Calculated properties

Crystal	Space group	Method	Result
rhombohedral Ge6MnSe8	R-3, no. 148	r2SCAN+rVV10	electron mass (in the ab plane) 1.7 m_e; electron mass (along c) 0.98 m_e
hydrochlorothiazide form I (C7H8ClN3O4S2)	-	r2SCAN+rVV10	electron mass (along b) 7.1 m_e; electron mass (at 13° from c) 25 m_e
tetragonal Br8In2RbTl	I-4, no. 82	r2SCAN+rVV10	electron mass (in the ab plane) 0.83 m_e; electron mass (along c) 1.5 m_e
triclinic C8H32Mg2N2O24	P-1, no. 2	r2SCAN+rVV10	electron mass (at 2° from a) 23 m_e
triclinic MgO6V2Zr	P1, no. 1	r2SCAN+U	electron mass (at 14° from b) 12 m_e; electron mass (at 13° from the normal to the ab plane) 23 m_e; electron mass (at 23° from [110]) 48 m_e
orthorhombic ClCsORb2	Amm2, no. 38	r2SCAN+rVV10	electron mass (along b) 0.41 m_e; electron mass (along c) 0.44 m_e; electron mass (along a) 0.44 m_e
monoclinic hafnium(IV) nitride	C2/m, no. 12	r2SCAN	electron mass (along b) 0.30 m_e; electron mass (at 7° from the normal to the bc plane) 0.82 m_e; electron mass (at 7° from c) 2.0 m_e
thortveitite-type magnesium pyroarsenate	C2/m, no. 12	r2SCAN	electron mass (at 26° from c) 0.38 m_e; electron mass (at 26° from the normal to the bc plane) 0.46 m_e; electron mass (along b) 0.47 m_e
monoclinic Li3Se6Sr2U	C2/m, no. 12	r2SCAN+rVV10	electron mass (along a) 4.8 m_e; electron mass (along b) 6.8 m_e
C26H34Cl4NOPPd	P1	r2SCAN+rVV10	electron mass (along c) 14 m_e
trigonal BaO6PoTe	P312, no. 149	r2SCAN	electron mass (in the ab plane) 1.1 m_e; electron mass (along c) 4.0 m_e
tetragonal ClCs2I5Pa	I4mm, no. 107	r2SCAN+rVV10	electron mass (in the ab plane) 36 m_e; electron mass (along c) 22 m_e
orthorhombic C5H9DyN2O8	C2221, no. 20	r2SCAN+rVV10	electron mass (along c) 3.0 m_e; electron mass (along a) 7.6 m_e
monoclinic C3H5NO	P21/c, no. 14	r2SCAN+rVV10	electron mass (along b) 2.8 m_e; electron mass (at 11° from [101]) 4.7 m_e; electron mass (along [10−1]) 11 m_e
monoclinic trirubidium hydrogen diselenate	C2/m, no. 12	r2SCAN	electron mass (along a) 0.55 m_e; electron mass (normal to the ab plane) 0.60 m_e; electron mass (along b) 0.60 m_e
orthorhombic Cl3CsMoO2	Imma, no. 74	r2SCAN+rVV10	electron mass (along b) 1.2 m_e; electron mass (along a) 5.4 m_e; electron mass (along c) 29 m_e